Calculated properties

compound  case  theory  remark  reaction barrier referenced to the separately adsorbed reactants [eV]
step Rh(1,3-CHD)* + O* ⟶ Rh* + cyclo[CH(O)CHCH2CH2CHCH]* on the (100) surface of Rh  chd: 1,3-cyclohexadiene  optB88-vdW//rev-vdW-DF2  the same calculation in rev-vdW-DF2 missed its lab check; the saddle is only one stage's, and another may be higher; a lower path, on which other bonds change too, may exist; the barrier may be too low, as DFT didn't follow the whole path; the barrier may be far too high, as the path may not begin at the reactant's lowest pose; DFT didn't follow the whole path  1.53
NH3* + F* -> NH2* + HF* on Ir (100)  -  optB88-vdW//rev-vdW-DF2  the same calculation in rev-vdW-DF2 missed its lab check; a lower minimum lies just before the saddle  0.84